Calculated properties

We ran DFT (PBEsol) on the (112̄0) facet of In₂NAs in P3m1, no. 156 (7.7 Å film) and found that its conduction band minimum below the vacuum level is 4.56 eV.